Calculated properties

With PBEsol, we obtain for Mo4Se7Te (Cm) an atomic volume of 22 Å³/atom.
With PBE, we obtain for Sn₃Sb₂ (Pn3̄m) (+2% biaxial strain in the (001) plane) an atomic volume of 38 Å³/atom.
Calculations on Mo₂WHfN₄ (P3m1) with MACE-MPA-0 (machine-learned potential) yield an atomic volume of 11 Å³/atom.
Calculations on TaRuBa₂O₆ (P4/mmm) with LDA yield an atomic volume of 13 Å³/atom.
Calculations on Sn₂SSe (P2₁/c) with LDA yield an atomic volume of 24 Å³/atom.
Calculations on AlRuLa₂O₆ (P4/mmm) with LDA yield an atomic volume of 11 Å³/atom.
Calculations on SnZr₂HfS₈ (C2/m) with PBE yield an atomic volume of 24 Å³/atom.
With PBE+D3(BJ), we obtain for Ga₂NP (P6̄m2) (remark: doubtful) an atomic volume of 17 Å³/atom.